Calculated properties

- β-gallium(III) oxide in C2/m, Tc replacing Ga, charge +3, spin 1/2, on the Ga site with 4 O at a mean 1.84 Å, about Cs symmetry, nucleus: Tc with 4 O at 1.73 to 1.76 Å, part of the defect and with the most spin: DFT-HSE06 (remark: transition-metal guests' couplings missed their lab check; the orbital term is left out, and may be large) technetium-99 anisotropic hyperfine coupling b (A∥ = a + 2b) 113 MHz